Within RPBE//rev-vdW-DF2, the reaction Ir(cod)(Cp)* → Ir(cyclo[CCH2CH2CHCHCH2CH2CH])(Cp)* + H* on Ir(211) precovered with 7.7 NH per nm² (1.82 nm² cell, cod: 1,5-cyclooctadiene) (remark: any barrier to entering the layer is left out; the top lies below the separated reactants or products) is found to have an apparent activation energy relative to the gas-phase reactant of 2.09 eV.
the loss of one H atom from adsorbed HCHO to the Mo(110) surface, leaving HCO* and H*, at a N(CH₃)₂ precoverage of 4.5 per nm² (slab area 1.12 × 10⁻¹⁴ cm² per cell) was studied in optB88-vdW//rev-vdW-DF2 (remark: the same calculation in rev-vdW-DF2 missed its lab check on clean surfaces' barriers; the layer rearranges into a higher form than its reference, and a lower one may exist; any barrier to entering the layer is left out), where its apparent activation energy relative to the gas-phase reactant equals -1.33 eV.